Computed values

Crystal & Symmetry & System & Theory & Remark & Result \\
\hline
TiWS3Se & R3m & - & r²SCAN & - & density of states within about 0.2 eV of the Fermi level 0.354 states/eV per atom \\
Mo3 Ti2 & R-3m, No. 166 & on the lattice of V2Mo3 & HSE06 & - & density of states within about 0.2 eV of the Fermi level 0.653 states/eV per atom \\
hcp Ta & - & - & LAK & - & density of states within about 0.2 eV of the Fermi level 1.237 states/eV per atom \\
L21 VCo2Si & - & - & HSE12s & - & density of states within about 0.2 eV of the Fermi level 0.297 states/eV per atom; spin polarisation near the Fermi level 90.42 %; largest spin moment on one atom 1.537 μB \\
Ag1 Cu4 Ir1 & P3m1, No. 156 & - & LDA & doubtful: the average over energy may be far from the value at the Fermi level itself, and can even change the other way & density of states within about 0.2 eV of the Fermi level 0.495 states/eV per atom \\
Au1 Ba5 Zn4 & P4/mmm, No. 123 & -1.5% uniaxial strain along [100] & PBEsol & - & density of states within about 0.2 eV of the Fermi level 0.841 states/eV per atom; energy relative to the unstrained cell 0.700 meV/atom; uniaxial stress, positive in tension -0.539 GPa \\
Se4 Ti1 Zr1 & P2/m, No. 10 & -1% biaxial strain in the (001) plane & rVV10 & - & density of states within about 0.2 eV of the Fermi level 0.221 states/eV per atom; energy relative to the unstrained cell 1.221 meV/atom; mean in-plane stress, positive in tension -0.840 GPa \\
Ag1 Cu2 Fe1 & I-4m2, No. 119 & - & TASK & - & density of states within about 0.2 eV of the Fermi level 0.453 states/eV per atom; mean Fermi velocity 5.544 10⁵ m/s; spin polarisation near the Fermi level -46.62 %; largest spin moment on one atom 3.337 μB \\
Fe1 Ni3 Pd1 Pt3 & P4mm, No. 99 & - & r²SCAN & - & density of states within about 0.2 eV of the Fermi level 0.924 states/eV per atom; spin polarisation near the Fermi level -63.68 %; largest spin moment on one atom 3.269 μB \\
Cr1 Ni6 Sn1 & P4/mmm, No. 123 & +2% uniaxial strain along [001] & LDA & - & density of states within about 0.2 eV of the Fermi level 0.924 states/eV per atom; spin polarisation near the Fermi level 61.06 %; largest spin moment on one atom 1.459 μB \\
Ba1 Cu2 Ni1 & R3m, No. 160 & +1% biaxial strain in the (0001) plane & LDA & - & density of states within about 0.2 eV of the Fermi level 0.559 states/eV per atom; mean Fermi velocity 4.942 10⁵ m/s \\
V6WCr & P4/mmm & - & r²SCAN & - & density of states within about 0.2 eV of the Fermi level 1.391 states/eV per atom \\
Bi1 Cu6 Sb1 Sn2 & P-6m2, No. 187 & - & BLYP & doubtful: the k-mesh, or the interpolation on it, may be too coarse & density of states within about 0.2 eV of the Fermi level 0.316 states/eV per atom \\
Hg2 Li1 Mg3 & P4/mmm, No. 123 & - & OFR2 & - & density of states within about 0.2 eV of the Fermi level 0.257 states/eV per atom \\
Sc2Ti2BiSb & I4mm & - & BLYP & - & density of states within about 0.2 eV of the Fermi level 1.252 states/eV per atom \\
Se2 Sn1 Te2 Zr1 & Cm, No. 8 & -1.2% biaxial strain in the (100) plane & MS1 & - & density of states within about 0.2 eV of the Fermi level 0.244 states/eV per atom \\